1. monoclinic ZrO2 [P21/c], Al on Zr's site next to interstitial H, in its lowest form at each charge: DFT-HSE06 (remark: not checked against measurements) V_rel (q = 0) -2.3 Å3, dE_f/dε for biaxial strain in the (001) plane, tension positive, q = 0 154 meV/%, slope of defect formation energy vs. axial tensile strain, uniaxial stress in the [100] direction, q = 0 9 meV/%
2. hydroxylated (101) face of α-cristobalite (SiO₂) bearing 4.9 Q³ silanols per nm², etch step (*O)3Si(SH) + HF(g) + H2O(g) → (*O)2SiF(SH) + *OH + H2O(g) (HF breaking the Si-O back bond, with H2O as the proton's relay), supercell cross-section 1.63 nm²: rev-vdW-DF2//r2SCAN+rVV10 (remark: r2SCAN+rVV10 missed its lab check on barriers; a better way to the gas may need less) overall E_a (max. rise from any state to a later one, incl. desorption) 1.89 eV
3. freestanding (101)-oriented tetragonal Hf₀.₅Zr₀.₅O₂ (P42/nmc) thin film with a thickness of 5 cation layers, hkl relative to a 3.6 Å × 3.6 Å × 5.2 Å cell, alternating Hf and Zr cation planes, each surface covered with 1 HF per 45 Å² cell: r2SCAN+rVV10 (remark: not checked against measurements; sensitive to the arrangement of H) cation layer 1–2 spacing (numbering from the higher-E_vac side) 2.917 Å, cation layer 2–3 spacing (numbering from the higher-E_vac side) 2.947 Å, cation layer 3–4 spacing (numbering from the higher-E_vac side) 2.944 Å, cation layer 4–5 spacing (numbering from the higher-E_vac side) 2.927 Å
4. low-density a-InGaZnO₄ (ρ = 5.53 g/cm³), Zn atom (neighbours O at 1.93, 1.95, 1.98 and 2.00 Å; nearest metal Ga at 2.72 Å), melt-quench model no. 7, without defects: LAK ΔSCF on r2SCAN geometries (remark: not checked against measurements; a learned potential made the glass) Zn 2p chemical shift in binding energy, referenced to the average of all Zn sites in the defect-free film 0.02 eV
5. Cd at the Σ5 (210)[001] symmetric tilt grain boundary in fcc Al, substituting on the most compressed Al site, one solute atom per 0.89 nm²: DFT-r2SCAN (remark: this method missed its lab check) E_seg vs. substitutional solute in bulk Al (E_seg < 0: segregation favored) 0.02 eV
6. Cu2TiAl [Fm-3m], r2SCAN structure: DFT-HSE06 Fermi velocity averaged over the Fermi surface 6.78 ×10⁵ m/s
7. hydroxylated monoclinic HfO2(-111), with 2.3 terminal OH and 2.3 bridging OH per nm², reaction O-H* + Si2Cl6 → O-Si(SiCl3)Cl2* + HCl (first ligand exchange; SiCl3 = trichlorosilyl), 1.31 nm² cell: r2SCAN+rVV10 (remark: the saddle may be that of another motion) zero-point correction to the activation barrier (from an intermediate) -0.11 eV, ZPE(TS) − ZPE(separated reactants) 0.04 eV
8. gas-phase dissociative electron attachment e⁻ + GaCl(OiPr) → GaCl⁻ + OiPr: CCSD(T)//ωB97X-D3(BJ) (remark: not checked against measurements) E_th (thermochemical, 0 K) 1.43 eV
9. amorphous Al2O3 with 7.2 OH per nm², reaction O-[C4H12NSi]* + MoO2Br2 → O-MoOBr2(O[C4H12NSi])* at a full inhibitor layer of bis(dimethylamino)dimethylsilane (bound by SiMe2(NMe2)2 + H* → SiC4H12N* + C2H7N; 1.8 per nm²), 1.11 nm² cell, gas at 10 Pa: transition-state theory on r2SCAN+rVV10 (remark: not checked against measurements; from a constrained structure, not a true saddle; one patch of a glass that a learned potential made; the slab has a lower form; with estimated vibrations) log10 of the first-order pre-exponential factor for reaction of the adsorbed species in s⁻¹ at 400 °C 13.2, log10[k(400 °C)/s⁻¹] for the adsorbed precursor state reacting -5.2
10. one Al atom on free-standing monolayer 1T-TiS2 with two S vacancies, one in each face and as close as they can be: r2SCAN+rVV10 (remark: not checked against measurements; the empty opening is metastable; assumes that the spin changes freely) barrier to cross the sheet from its landing position 1.35 eV
11. 2H-MoTe₂ (P63/mmc) containing 1.6×10²¹ cm⁻³ substitutional Ta_Mo defects (12.5% of Mo sites), bulk layered structure, periodically repeated neutral impurities, r2SCAN+rVV10 lattice of the pure host, spin-orbit coupling not included: TASK on r2SCAN+rVV10 geometries (remark: the same calculation in HSE06 missed its lab check) calculated doping-induced band gap change between the host-like band edges -0.067 eV
12. β-silicon carbide, Pb incorporated on the Si sublattice: DD-RSH-CAM nearest-neighbor Pb-C distance (charge state 0) 2.15 Å, off-centre displacement of the Pb atom at charge 0 0.00 Å
13. a-Si₃N₄ with an areal density of 4.3 per nm² for NH₂ and 4.3 per nm² for NH, reaction N-H* + MoCl5 → N-MoCl4* + HCl at a full inhibitor layer of CF3C2H4SH (bound by CF3C2H4SH + NH2* → C3H4SF3* + NH3; 3.4 per nm²), simulation cell cross-section 1.16 nm²: optB88-vdW//r2SCAN+rVV10 (remark: not checked against measurements; its edge-sharing tetrahedra may be unusually reactive; one patch of a glass that a learned potential made; the separated products may be too high; the slab has a lower form) reaction energy including product desorption, relative to the separated reactants 0.14 eV
14. an O vacancy in amorphous Ga-Zn oxide (Ga:Zn = 1:5), mean over O sites bonded to 3 Zn: DFT-r2SCAN (remark: a learned potential made the glass; not checked against measurements) ΔE relative to the O-site average, q = +2 -0.50 eV
15. w-indium(III) nitride, Ru in an interstitial position: r2SCAN with HSE06 band edges (remark: an unsure finite-size correction; a lower state may be missing; less sure for a partly filled d or f shell; a charge may not be stable; this method missed its lab check) charge-state transition level (+4/+3) referenced to the VBM 0.04 eV, charge-state transition level (+4/+3) under the CBM 0.64 eV
16. Mo(CH2CHCHCH2)2 adsorbed on Mo(110): r2SCAN+rVV10//rev-vdW-DF2 (remark: the same calculation in rev-vdW-DF2 missed its lab check) formation energy relative to Mo(s), CH₄(g) and H₂(g) 5.47 eV
17. silicon (Si) [Fd-3m, cubic], Ga_Si at the extrinsic Frank partial, Burgers vector 1/3⟨111⟩, line along ⟨110⟩, fault plane (111), core structure: 5/7 ring, with every atom fourfold, one defect per 15.4 Å of line: DFT-r2SCAN shortest bond length of Ga at the dislocation core in the -1 charge state 2.41 Å, q_Löwdin(Ga) at the dislocation core, defect charge q = -1 -0.22 e, distance r from the core center, most stable site, charge state -1 3.7 Å, Voronoi excess volume, before segregation, of its most favourable core site at charge -1 10.2 %
18. the gas-phase ion-pair formation e⁻ + iPr-amd → (CH3)2CHNCNCH(CH3)2⁺ + CH3⁻ + e⁻, parent molecule: the neutral radical of the N,N'-diisopropylacetamidinato ligand: PBE0-D3(BJ)//ωB97X-D3(BJ) (remark: not checked against measurements) E_th (thermochemical, 0 K) 9.36 eV
19. h-BN-like layered hexagonal GaN (layers held flat), on a wurtzite-phase (0001) template at +1% epitaxial strain: DFT (LDA) (remark: not checked against measurements) cell parameter a 3.184 Å, c 4.913 Å
20. orthorhombic Pca2_1 Hf₀.₅Zr₀.₅O₂ doped with Si on 3.12% of the cation sites, with uncompensated vacancies on 1.56% of the O sites, zero external stress, random alloy modelled by one Zr₁₆Hf₁₅SiO₆₃ SQS: r2SCAN+rVV10 (remark: not checked against measurements) polycrystalline bulk modulus in the Hill approximation 201 GPa, arithmetic mean of the Voigt and Reuss shear moduli 107 GPa
21. In₂O₃ in the amorphous phase, O atom (bonded to 4 In; 2.17 Å from the defect) at an O vacancy holding two H (charge +2; as one H on metal and a hydroxyl; the missing O was bonded to 4 In; nearest metals In at 2.0 Å, In at 2.3 Å, In at 2.4 Å, In at 3.0 Å and In at 3.7 Å): HSE06 on r2SCAN geometries (remark: such values missed their lab check; a learned potential made the glass) C_Q(¹⁷O) -2.62 MHz
22. nickel monosilicide (NiSi) [Pnma, orthorhombic], hop of a host Ni atom into an adjacent Ni vacancy, migration path of 2.69 Å, initial-to-final site vector (-0.02, -0.5, -0.38) in crystal coordinates: PBEsol + a wind-force scattering model (remark: the same calculation in r2SCAN missed its lab check; its sign is often wrong in transition metals) electromigration wind-force coefficient K, Z*_wind × ρ, with j parallel to the jump vector (negative = force in the direction of electron flow) -184 μΩ-cm
23. Ru(0001), with a full layer of H in fcc hollows, surface Ru atom (bonded to 3 H and 9 Ru, and to C of the adsorbate; level with the adsorbate-free surface's top heavy atom) beside intact adsorbed 3-hexyne, coverage 0.99 per nm²: r2SCAN on r2SCAN+rVV10 geometries (remark: at best metastable, as a reacted form is lower; a bond of the surface opens) atoms-in-molecules (AIM) charge on Ru in the ground state 0.17 e, QTAIM charge of Ru in the presence of the core hole, including the hole's charge -0.14 e
24. SiH₂I* ⟶ SiHI* + H* dissociation on the mixed Ru/Si-terminated (110) facet of RuSi (CsCl type): rev-vdW-DF2 (remark: not checked against measurements) surface reaction energy ΔE, each adsorbate in its own cell 0.25 eV